formula; space group; system; theory; remark; energy of formation [eV]
RuBe₂; P6₃/mmc; V_Be× center (site 2 of 2), 36-atom cell, Be-rich; DFT (LDA); doubtful: it includes the strain energy of another functional's geometry; 2.02